MgCdZn2S4 (P3m1), -1.5% uniaxial strain along [11-20] | PBE+D3(BJ)+U | hole mass (harmonic mean over directions) 0.608 m_e | energy relative to the unstrained cell 1.014 meV/atom | uniaxial stress, positive in tension -1.007 GPa
LiAuClI (Pmm2) | r²SCAN+D4 (remark: doubtful) | hole mass (harmonic mean over directions) 0.519 m_e
ordered Si<sub>0.5</sub>Ge<sub>2.5</sub>N<sub>4</sub> (Pm, #6), ε<sub>biax</sub> = +0.75% in the (010) plane | GGA-PBEsol (remark: doubtful) | hole mass (harmonic mean over directions) 4.078 m_e
Li<sub>2</sub>TeO<sub>3</sub> (lithium tellurite) (Cc, #9), under biaxial strain of +1% in the (100) plane, other dimensions fixed | LDA (remark: doubtful) | hole mass (harmonic mean over directions) 2.294 m_e
YTaO4 (P-4m2), at 3 GPa | GGA-PBEsol (remark: doubtful) | hole mass (harmonic mean over directions) 1.365 m_e
rutile titanium dioxide | GGA-PBE | hole mass (harmonic mean over directions) 3.539 m_e [measured: TiO2 (anatase, I41/amd): hole mass 0.8 m_e]
ordered Na<sub>0.5</sub>Li<sub>0.5</sub>Se (P-6m2, #187) | GGA-PBEsol (remark: doubtful: the gap is so narrow that the bands may be inverted) | hole mass (harmonic mean over directions) 0.923 m_e
CdO<sub>4</sub>Sn<sub>3</sub> (Cm, #8), lattice fixed to that of Sn<sub>3</sub>GeO<sub>4</sub> | rev-vdW-DF2 | hole mass (harmonic mean over directions) 1.206 m_e
corundum-type In2O3 (R-3c), -1.5% uniaxial strain along [0001] | GGA-PBEsol (remark: doubtful) | hole mass (harmonic mean over directions) 3.024 m_e
SnPtS4 (P-3m1), +2% biaxial strain in the (0001) plane | PBE+D3(BJ) | hole mass (harmonic mean over directions) 1.015 m_e | energy relative to the unstrained cell 8.520 meV/atom | mean in-plane stress, positive in tension 3.376 GPa
SeTeW, two-dimensional (2D) nanosheet, isotropic in-plane strain of -2% | r²SCAN+D3(BJ) | hole mass (harmonic mean over directions) 0.562 m_e | energy relative to the unstrained cell 11.63 meV/atom | mean in-plane stress, positive in tension -2.885 N/m
NaNbO2S (P4/mmm), at 10 GPa | SCAN (remark: doubtful) | hole mass (harmonic mean over directions) 0.318 m_e
F<sub>6</sub>LiNa<sub>5</sub> (C2/m, #12), -1.5% uniaxial deformation along [100] | GGA-PBE (remark: doubtful) | hole mass (harmonic mean over directions) 2.598 m_e
ordered W<sub>0.5</sub>Mo<sub>0.5</sub>Se<sub>2</sub> (P-6m2, #187), ε<sub>biax</sub> = +2% in the (0001) plane | rev-vdW-DF2 | hole mass (harmonic mean over directions) 0.838 m_e | energy relative to the unstrained cell 10.52 meV/atom | mean in-plane stress, positive in tension 4.072 GPa
AlB<sub>2</sub>N<sub>3</sub> (P6<sub>3</sub>/mmc, #194), 1.5 GPa | PBE+D3(BJ) | hole mass (harmonic mean over directions) 2.405 m_e
BaCaHf<sub>2</sub>O<sub>6</sub> (I-42m, #121) | GGA-PBE (remark: doubtful) | hole mass (harmonic mean over directions) 1.317 m_e